Task: estimate the hybrid DFT (HSE06) result for monoclinic Sr2Zn3(PO4)2(TeO3)2 [P21/c].
Answer: calculated least direct gap 5.54 eV, calculated band gap with spin-orbit coupling 5.34 eV and calculated least direct gap with spin-orbit coupling 5.51 eV

Q: What does DFT (r2SCAN) give for cuspidine-type Nd4Al2O9?
A: The distance to the next valence band is 0.00 eV.

Q: What does r2SCAN+rVV10 give for triclinic C20H14N6PdS4 [P-1]?
A: The elastic constant (C45) is 1.0 GPa, the elastic constant (C46) is -1.0 GPa and the elastic constant (C56) is 0.0 GPa.

Q: What does hybrid DFT (HSE06) give for BaCu2GeS4 [I222]?
A: The calculated band gap is 1.7 eV.
Experiment gives BaCu2GeS4 (trigonal) a band gap of 2.47 eV.